Crystal	Space group	Case	Method	Remark	Result
trigonal SrZn<sub>2</sub>As<sub>2</sub>	P-3m1, #164	-	r2SCAN	-	vibrational free energy at 50 K 25 meV per atom; vibrational free energy at 100 K 20 meV per atom; vibrational free energy at 200 K -2 meV per atom; vibrational free energy at 298 K -36 meV per atom; vibrational free energy at 600 K -183 meV per atom; vibrational free energy at 1000 K -437 meV per atom
tetragonal La<sub>5</sub>AgS<sub>8</sub>	I-4, #82	electrons as charge carriers	r2SCAN + SOC	-	S (300 K, doping 1e+18 cm⁻³) -479 μV/K; S (300 K, doping 1e+19 cm⁻³) -284 μV/K; S (300 K, doping 1e+20 cm⁻³) -115 μV/K; S (300 K, doping 1e+21 cm⁻³) -41 μV/K
HfZr2Pd4As4	Pm	holes	r2SCAN + SOC	The undoped crystal's own electrons and holes change the coefficient by 10 μV/K or more up to 10²⁰ per cm³ at 300 K, up to 10²¹ at 600 K and up to 10²¹ at 900 K, and the second set's often at heavier doping and lower temperature too. Those values, of which some even have their sign reversed, hang on the overlap, and on giving electrons and holes the same relaxation time. r2SCAN can close a real gap. HSE06 gives these bands no gap	S (300 K, doping 1e+18 cm⁻³) -7 μV/K; S (300 K, doping 1e+19 cm⁻³) -7 μV/K; S (300 K, doping 1e+20 cm⁻³) -2 μV/K; S (300 K, doping 1e+21 cm⁻³) 30 μV/K
tetragonal Ir<sub>5</sub>Sn<sub>7</sub>	I4mm, #107	-	PBEsol + SOC	-	bulk resistivity at room temperature 100 μΩ-cm
Cu2B2SeS3	C2	-	r2SCAN	-	rms vibrational amplitude of copper along a single axis at T = 0 K 0.048 Å; rms vibrational amplitude of boron along a single axis at T = 0 K 0.058 Å; rms vibrational amplitude of selenium along a single axis at T = 0 K 0.037 Å; rms vibrational amplitude of sulfur along a single axis at T = 0 K 0.044 Å
trigonal CaZn<sub>7</sub>O<sub>8</sub>	P3m1, #156	T/K = 300	r2SCAN	-	third- to second-order force ratio F<sub>3</sub>/F<sub>2</sub> in percent at classical thermal displacements 22; percent of heat-carrying phonon scattering due to four-phonon processes 10
orthorhombic MgHg<sub>2</sub>Te<sub>3</sub>	Cmc2<sub>1</sub>, #36	-	r2SCAN	-	NLO coefficient d<sub>powder</sub> 80.6 pm/V; maximum second-order NLO coefficient d for co-polarized fundamental and SH waves 162 pm/V; Miller coefficient 0.172 pm/V
orthorhombic calcium hexafluorozirconate (CaZrF<sub>6</sub>)	Cmme, #67	-	r2SCAN	-	volume per atom 13 Å3/atom
monoclinic Pb<sub>6</sub>S<sub>5</sub>	C2/m, #12	p-type conduction	r2SCAN + SOC	The undoped crystal's own electrons and holes change the coefficient by 10 μV/K or more up to 10²⁰ per cm³ at 300 K, up to 10²⁰ at 600 K and up to 10²¹ at 900 K, and the second set's often at heavier doping and lower temperature too. Those values, of which some even have their sign reversed, hang on the overlap, and on giving electrons and holes the same relaxation time. r2SCAN can close a real gap. HSE06 gives these bands no gap	S (600 K, doping 1e+18 cm⁻³) -14 μV/K; S (600 K, doping 1e+19 cm⁻³) -12 μV/K; S (600 K, doping 1e+20 cm⁻³) 2 μV/K; S (600 K, doping 1e+21 cm⁻³) 44 μV/K
tetragonal Sr<sub>2</sub>CrWO<sub>6</sub>	I4/mmm, #139	-	r2SCAN+U	-	formation energy from the elements -2.8 eV/atom
orthorhombic Ba<sub>3</sub>SiS<sub>5</sub>	Pnma, #62	p-type conduction	r2SCAN + SOC	-	S (600 K, doping 1e+18 cm⁻³) 767 μV/K; S (600 K, doping 1e+19 cm⁻³) 569 μV/K; S (600 K, doping 1e+20 cm⁻³) 371 μV/K; S (600 K, doping 1e+21 cm⁻³) 173 μV/K
orthorhombic iron diboride (FeB<sub>2</sub>)	Pnma, #62	T/K = 600	r2SCAN	-	frequency at which the normalised accumulated lattice thermal conductivity reaches 50% 173 cm^-1; frequency at which the normalised accumulated lattice thermal conductivity reaches 90% 327 cm^-1